{"compound": "pyrochlore-type scandium disilicate", "method": "HSE03", "theoretical bandgap energy [eV]": 5.4}
{"compound": "monoclinic MgSrO4", "space_group": "C2", "system": "+1% biaxial strain parallel to (100)", "method": "DFT-r2SCAN", "absorption edge at α = 10 μm⁻¹ [eV]": 4.039, "reflectivity at 589 nm [%]": 8.768, "RI at 589 nm": 1.841, "extinction coefficient at 589 nm": 0.000, "RI at 193 nm": 1.995, "extinction coefficient at 193 nm": 0.141}
{"compound": "Al3BN3Sb", "space_group": "Amm2", "method": "OFR2", "V/N [Å³/atom]": 13}
{"compound": "hexagonal Ni7W", "space_group": "P-6m2", "system": "+3% uniaxial deformation along [1-100], cell otherwise fixed", "method": "SOGGA11", "theoretical bandgap energy [eV]": 0.0}
{"compound": "Ti2Al5", "space_group": "R-3m", "method": "MACE-MPA-0 (machine-learned potential)", "ΔHf [eV per atom]": -0.1}
{"compound": "tetragonal ZnNiFe2C", "space_group": "P4/mmm", "system": "lattice fixed to that of Fe2NiZnN", "method": "AM05", "net spin moment [μ_B/atom]": 0.6}
{"compound": "tetragonal Pb2KF5", "space_group": "I4/mmm", "method": "r2SCAN+rVV10", "average electron effective mass [m_e]": 0.51}
{"compound": "Rh2O3(II)-type ferric oxide", "system": "+1% uniaxial deformation along [100], cell otherwise fixed", "method": "PBEsol+DMFT", "highest long-lived on-site d-electron moment in the paramagnetic (PM) phase [μB]": 4.725, "max. d-shell μ_inst [μB]": 4.750}
{"compound": "tetragonal NbSr2AlO6", "space_group": "P4/mmm", "method": "DFT-PBEsol", "remark": "doubtful", "hole effective mass mh* harmonically averaged over directions [m_e]": 1.219}
{"compound": "tetragonal RhRu3Ni2Pt2", "space_group": "I4mm", "method": "HISS", "DOS near EF (about ±0.2 eV) [states/eV per atom]": 0.571}
{"compound": "monoclinic PbBePSb", "space_group": "Cc", "method": "PET-MAD-S 1.6 (machine-learned potential)", "V/N [Å³/atom]": 25}
{"compound": "tetragonal SrBaCl4", "space_group": "P4/mmm", "method": "PBEsol+D3", "remark": "doubtful", "hole effective mass mh* harmonically averaged over directions [m_e]": 1.049}
{"compound": "C14H8S2", "space_group": "P21/c", "system": "at 4 GPa", "method": "r2SCAN+D4", "hole effective mass mh* harmonically averaged over directions [m_e]": 1.637}
{"compound": "Ta3Ni2", "space_group": "I4/mmm", "method": "DFT-PBEsol", "remark": "without LO-TO splitting", "highest Γ-point phonon frequency [cm⁻¹]": 221}
{"compound": "orthorhombic Mg8SeTe7", "space_group": "Pmm2", "method": "DFT-PBEsol", "V/N [Å³/atom]": 32}
{"compound": "Sn3Se2Te", "space_group": "P2/m", "method": "DFT-PBEsol", "V/N [Å³/atom]": 28}
{"compound": "tetragonal Bi4Au4Ba", "space_group": "I4/m", "method": "DFT-HSE06", "V/N [Å³/atom]": 29}
{"compound": "rhombohedral Zn4HgSSe4", "space_group": "R3m", "method": "PET-MAD-S 1.6 (machine-learned potential)", "ΔHf [eV per atom]": -0.7}
{"compound": "MgZn2Se2Te", "space_group": "P3m1", "method": "TASK", "theoretical bandgap energy [eV]": 1.8}
{"compound": "orthorhombic MoV2S8", "space_group": "Cmm2", "method": "TASK", "DOS near EF (about ±0.4 eV) [states/eV per atom]": 0.268}
{"compound": "monoclinic manganese(III) fluoride", "space_group": "C2/c", "system": "↑↓↑↓ spin order", "experimental value": "MnF3 (monoclinic, C2/c): ordered moment = 4 μB (for Mn, 4.2 K)", "method": "DFT-PBEsol", "DOS near EF (about ±0.4 eV) [states/eV per atom]": 0.548, "max. atomic spin moment ms [μB]": 3.385, "relative total energy (ferromagnetic start = 0) [meV per Mn atom]": 354.9}
{"compound": "hexagonal Pb3Ni2IrLa3", "space_group": "P-62m", "system": "-0.75% biaxial strain parallel to (0001)", "method": "LAK", "DOS near EF (about ±0.2 eV) [states/eV per atom]": 0.443}
{"compound": "monoclinic Sb2TeSeS", "space_group": "C2/m", "method": "rev-vdW-DF2", "ρ [g/cm³]": 5.719, "mean distance to the closest neighbouring atom [Å]": 2.852, "lattice parameter a [Å]": 19.52, "cell length b [Å]": 4.096, "c-axis lattice parameter [Å]": 7.074, "interaxial angle β in the conventional cell [°]": 98.21}
{"compound": "tetragonal BiNiPd6", "space_group": "P4/mmm", "system": "under uniaxial strain of -2% in the [001] direction", "method": "DFT-PBEsol", "avg. transverse strain εT [%]": 0.900}
{"compound": "tetragonal ScLiK2Br6", "space_group": "P4/mbm", "method": "DFT-r2SCAN", "ΔHf [eV per atom]": -2.0}
{"compound": "tetragonal Al2InZr", "space_group": "P4/mmm", "method": "DFT-HSE06", "remark": "doubtful", "Fermi-surface average of vF [10⁵ m/s]": 6.702}
{"compound": "NbIrAgAl", "space_group": "P42/mmc", "method": "PBEsol+DMFT", "highest long-lived on-site d-electron moment in the paramagnetic (PM) phase [μB]": 0.155, "max. d-shell μ_inst [μB]": 1.721, "mass enhancement m*/m": 1.089}
{"compound": "tetragonal AlCrF6", "space_group": "P4/mmm", "system": "P4/mmm configuration, 67% heteroatomic pairs", "method": "DFT-PBEsol", "max. atomic spin moment ms [μB]": 2.452, "total-energy difference E − E(ordered Fm-3m) [meV atom⁻¹]": 8.681}
{"compound": "In3Ga2NSb4", "space_group": "Imm2", "method": "TM", "remark": "doubtful: it includes the strain energy of another functional's geometry", "ΔHf [eV per atom]": 0.1}
{"compound": "tetragonal PbLu", "space_group": "I41/amd", "system": "lattice fixed to that of UPb", "method": "DFT-HSE06", "theoretical bandgap energy [eV]": 0.0}
{"compound": "HfTiO4", "space_group": "Pm", "system": "on the lattice of HfZrO4", "method": "TASK", "average electron effective mass [m_e]": 2.49}
{"compound": "monoclinic Ru2Cr", "space_group": "C2/m", "method": "DFT-r2SCAN", "lattice parameter a [Å]": 9.602, "cell length b [Å]": 2.669, "c-axis lattice parameter [Å]": 6.246, "ρ [g/cm³]": 10.90, "mean distance to the closest neighbouring atom [Å]": 2.557, "interaxial angle β in the conventional cell [°]": 104.6}